Simulation summary

[optB88-vdW//rev-vdW-DF2] the reaction CCHCHCHCCHC* + O* → CCHCCHCHCC* + OH* on Ru(10-11) (remark: not checked against measurements): energy change of the surface reaction, each species adsorbed on its own = 0.70 eV